| Crystal | Symmetry | System | Functional | Result |
|---|---|---|---|---|
| MgZrTeO₆ | P312 | +3% biaxial strain in the (11-20) plane, other dimensions held | TM | ΔE vs. the undeformed cell 14.98 meV/atom; average in-plane stress (tensile positive) 6.533 GPa |
| CaBiS₂Br | C2/m | +3% biaxial strain in the (010) plane, other dimensions held | WC | ΔE vs. the undeformed cell 10.68 meV/atom; average in-plane stress (tensile positive) 1.914 GPa |
| kesterite-type Cu₂ZnSnS₄ | - | +1.2% biaxial strain in the (001) plane | PET-OMAD-S (machine-learned potential) | ΔE vs. the undeformed cell 1.266 meV/atom; average in-plane stress (tensile positive) 0.861 GPa |
| orthorhombic Cu₂GeSe₃ | Imm2 | +1% biaxial strain in the (010) plane, other dimensions held | HSE06 | ΔE vs. the undeformed cell 1.997 meV/atom; average in-plane stress (tensile positive) 1.418 GPa |
| Mg₃BN₃ | P4/mmm | +0.8% biaxial strain in the (001) plane | r2SCAN | ΔE vs. the undeformed cell 1.090 meV/atom; average in-plane stress (tensile positive) 2.272 GPa |
| Li₂HfCl₆ | R-3 | -1% uniaxial strain along [11-20] | PET-OMat-S+D3(BJ) (machine-learned potential) | ΔE vs. the undeformed cell 0.312 meV/atom; uniaxial stress (tension positive) -0.458 GPa |
| β-Y₂Si₂O₇ | - | +1% biaxial strain in the (001) plane | PBEsol | ΔE vs. the undeformed cell 1.639 meV/atom; average in-plane stress (tensile positive) 2.019 GPa |
| MgSnBr₆ | R-3 | -3% biaxial strain in the (0001) plane | r2SCAN | ΔE vs. the undeformed cell 7.730 meV/atom; average in-plane stress (tensile positive) -1.573 GPa |
| CdI2-type NiO₂ | - | +1.5% uniaxial strain along [1-100] | optPBE-vdW | ΔE vs. the undeformed cell 1.987 meV/atom; uniaxial stress (tension positive) 4.352 GPa |
| Si₇C | Pmm2 | -2.4% uniaxial strain along [100], other dimensions held | PET-MAD-S 1.6 (machine-learned potential) | ΔE vs. the undeformed cell 5.369 meV/atom; uniaxial stress (tension positive) -4.268 GPa |
| Ba₂SrO₃ | Immm | -1.5% uniaxial strain along [010] | r2SCAN | ΔE vs. the undeformed cell 1.719 meV/atom; uniaxial stress (tension positive) -1.893 GPa |
| chalcopyrite MgGeP₂ | - | +2.4% uniaxial strain along [001], other dimensions held | r²SCAN+D3(BJ) | ΔE vs. the undeformed cell 3.382 meV/atom; uniaxial stress (tension positive) 2.069 GPa |
| stannite Cu₂CdGeSe₄ | - | -1.2% biaxial strain in the (001) plane | r²SCAN+rVV10 | ΔE vs. the undeformed cell 1.492 meV/atom; average in-plane stress (tensile positive) -0.878 GPa |
| BeMg₃SeTeS₂ | Cm | +0.8% uniaxial strain along [010] | PET-OMat-S+D3(BJ) (machine-learned potential) | ΔE vs. the undeformed cell 0.261 meV/atom; uniaxial stress (tension positive) 0.454 GPa |
| Al2BP3 | P3m1 | +3% uniaxial strain along [0001], other dimensions held | PBEsol | ΔE vs. the undeformed cell 10.95 meV/atom; uniaxial stress (tension positive) 6.652 GPa |
| A15 V₃Ir | Pm-3n | +2.25% shear strain between [001] and [110] | PET-OMat-S (machine-learned potential) | ΔE vs. the undeformed cell 2.070 meV/atom; tangential stress 2.186 GPa |